amorphous In-Ga-Zn oxide (In:Ga:Zn = 5:1:3), In atom (bonded to 6 O; 2.56 Å from the defect) at an O vacancy (charge +2; the missing O was bonded to 3 In and 1 Zn; nearest metals Zn at 2.2 Å, In at 2.4 Å, In at 2.5 Å, In at 2.6 Å and In at 3.0 Å) | DFT-r2SCAN (remark: not checked against measurements; a learned potential made the glass; without the cell's charged background, about 0.2 eV higher per unit of positive charge; with the core hole its sign may differ) | In 1s BE shift (initial state only) vs. mean In BE of the defect-free film 0.31 eV | initial-state In 1s core-level binding energy shift relative to the same atom in the defect-free structure 0.12 eV